{"formula": "GeRu2Si", "sg": "P2_1, no. 4", "xc": "DFT (PBE)", "mean first-shell distance at the Ru site [Å]": 2.696}